According to PET-OMAD-S (machine-learned potential), Be$_2$Cd$_6$Se$_5$Te$_3$ (P3m1) has a softest optical mode frequency at q = 0 (negative if unstable) of 16.65 cm-1.
At the PBEsol level, cubic gallium nitride (-2.4% axial strain along [110] at fixed cross-section) shows a softest optical mode frequency at q = 0 (negative if unstable) of 550.3 cm-1, an average ε$_∞$ of 5.840 and a polarization-averaged long-wavelength refractive index of 2.417. Measurements on unstrained GaN (zinc blende, F-43m) find an electronic permittivity of 5.35 (single crystal, 300 K) and a refractive index of 2.3 (infrared).
According to r2SCAN, C40 chromium disilicide (P6$_2$22) (+1% axial strain along [0001] at fixed cross-section) has a softest optical mode frequency at q = 0 (negative if unstable) of 209.7 cm-1.
At the PET-MAD-S 1.6+D3(BJ) (machine-learned potential) level, Ga$_3$In$_5$Se$_7$S (P3m1) shows a softest optical mode frequency at q = 0 (negative if unstable) of 12.19 cm-1.